{"formula": "rhombohedral CaYPS", "sg": "R3m, no. 160", "xc": "DFT (PBEsol)", "hole effective mass (harmonic mean over directions) [m_0]": 0.398}
{"formula": "orthorhombic Au₆LiAg", "sg": "Cmmm, no. 65", "case": "+1.5% uniaxial strain along [010]", "xc": "HSE03+SOC", "density of electronic states g(E) within roughly 0.2 eV on either side of the Fermi level [states/eV per atom]": 0.230}
{"formula": "monoclinic ordered CaGeTe₁.₅Se₀.₅", "sg": "Pm, no. 6", "xc": "HSE06 hybrid DFT", "remark": "doubtful: it includes the strain energy of another functional's geometry", "mixing enthalpy with respect to R3̄m CaGeTe₂ and R3̄m CaGeSe₂ [meV per atom]": 13.27}
{"formula": "tetragonal Sc₂TiSnN", "sg": "P4/mmm, no. 123", "xc": "r2SCAN meta-GGA", "cell volume per atom [A^3/atom]": 16.6}
{"formula": "rhombohedral Ta₂NbMo₃", "sg": "R3̄m, no. 166", "case": "on the lattice of Hf2NbMo3", "xc": "LAK", "density of electronic states g(E) within roughly 0.2 eV on either side of the Fermi level [states/eV per atom]": 0.596}
{"formula": "orthorhombic KScZr₂O₆", "sg": "Imm2, no. 44", "xc": "DD-r²SCANH", "computed band gap [eV]": 6.23}
{"formula": "tetragonal TiZn₂Al", "sg": "P4/mmm, no. 123", "xc": "RPA@r²SCAN", "enthalpy of formation [eV/atom]": -0.32}
{"formula": "orthorhombic Ta₂TiW₃", "sg": "Cmmm, no. 65", "xc": "HSE06 hybrid DFT", "cell volume per atom [A^3/atom]": 16.5}
{"formula": "cubic Cu₅Al", "sg": "F4̄3m, no. 216", "xc": "HSE06 hybrid DFT", "density of electronic states g(E) within roughly 0.2 eV on either side of the Fermi level [states/eV per atom]": 0.363}
{"formula": "rhombohedral CaPd₂Sn", "sg": "R3̄m, no. 166", "xc": "HSE06 hybrid DFT", "density of electronic states g(E) within roughly 0.2 eV on either side of the Fermi level [states/eV per atom]": 0.423, "Fermi-surface average of vF [10⁵ m/s]": 8.119, "shear modulus (VRH average) [GPa]": 30.42, "Young's modulus (Voigt–Reuss–Hill average) [GPa]": 76.42, "elastic constant C11 [GPa]": 157.4, "elastic constant C12 [GPa]": 71.92}
{"formula": "tetragonal CuSnAs₂", "sg": "I4̄2d, no. 122", "xc": "DFT (PBEsol)", "computed band gap [eV]": 0.00}
{"formula": "trigonal P₂Se₃", "sg": "P3̄m1, no. 164", "xc": "r²SCAN+D4", "remark": "doubtful: the gap is so narrow that the bands may be inverted", "hole effective mass (harmonic mean over directions) [m_0]": 0.345}
{"formula": "R-Nb₂O₅", "xc": "r2SCAN meta-GGA", "lattice parameter along the a axis [Å]": 12.90, "lattice parameter b [Å]": 3.824, "lattice parameter c [Å]": 3.982, "crystal density [g/cm^3]": 4.496, "mean NN distance [Å]": 1.855, "lattice angle β of the conventional cell [degrees]": 90.70, "experimental value": "Nb2O5 (phase not stated): density = 4.47 g/cm³"}
{"formula": "tetragonal ZnSnAs₂", "sg": "P4̄m2, no. 115", "xc": "HSEsol", "computed band gap [eV]": 0.41, "experimental value": "ZnSnAs2 (chalcopyrite, I-42d): band gap = 0.73 eV (at Γ)"}
{"formula": "face-centered cubic Au", "xc": "vdW-DF2", "density of electronic states g(E) within roughly 0.4 eV on either side of the Fermi level [states/eV per atom]": 0.302, "orientationally averaged unscreened plasma frequency [eV]": 8.416, "orientation-averaged ρλ product [10⁻¹⁶ Ω m²]": 9.474, "experimental value": "plasma energy = 8.6 eV (Drude fit to optical data)"}
{"formula": "tetragonal SrMo₂O₄", "sg": "I4₁/amd, no. 141", "xc": "WC", "maximum local spin moment [μ_B]": 1.771}
{"formula": "monoclinic InGa₃N₃As", "sg": "Cm, no. 8", "xc": "r2SCAN meta-GGA", "density of electronic states g(E) within roughly 0.2 eV on either side of the Fermi level [states/eV per atom]": 0.050}
{"formula": "cooperite (PtS)", "xc": "DFT (PBEsol)", "shear modulus (VRH average) [GPa]": 33.83, "Young's modulus (Voigt–Reuss–Hill average) [GPa]": 94.36, "elastic constant C11 [GPa]": 210.8, "elastic constant C12 [GPa]": 66.15, "elastic constant C13 [GPa]": 139.7, "elastic constant C33 [GPa]": 326.8}
{"formula": "ZrNb", "sg": "Pm-3m", "xc": "DFT-LDA", "density of electronic states g(E) within roughly 0.2 eV on either side of the Fermi level [states/eV per atom]": 1.835, "Fermi-surface average of vF [10⁵ m/s]": 4.380}
{"formula": "orthorhombic ordered Hf₀.₅Zr₀.₅GeO₄", "sg": "Cmmm, no. 65", "xc": "r2SCAN meta-GGA", "crystal density [g/cm^3]": 6.810, "mean NN distance [Å]": 1.933, "lattice parameter along the a axis [Å]": 6.510, "lattice parameter b [Å]": 6.658, "lattice parameter c [Å]": 6.109, "average of the 6 shortest interatomic distances from the Zr site [Å]": 2.080}
{"formula": "monoclinic AgCdInSe₃", "sg": "Cm, no. 8", "xc": "r2SCAN meta-GGA", "lattice parameter along the a axis [Å]": 14.29, "lattice parameter b [Å]": 4.289, "lattice parameter c [Å]": 6.157, "crystal density [g/cm^3]": 5.577, "mean NN distance [Å]": 2.603, "lattice angle β of the conventional cell [degrees]": 115.5}
{"formula": "orthorhombic MgSiPBi", "sg": "I2₁2₁2₁, no. 24", "xc": "HSE06 hybrid DFT", "lowest zone-center optical phonon frequency (negative if imaginary) [1/cm]": 68.87}
{"formula": "monoclinic Rb₂NaInI₄", "sg": "P2/m, no. 10", "xc": "PET-OMat-S (machine-learned potential)", "incompressibility [GPa]": 11}
{"formula": "hexagonal BaCdOSe", "sg": "P6₃mc, no. 186", "case": "+0.75% biaxial strain in the (0001) plane", "xc": "DFT-LDA", "remark": "without LO-TO splitting", "highest-frequency Γ mode without LO–TO splitting [1/cm]": 517}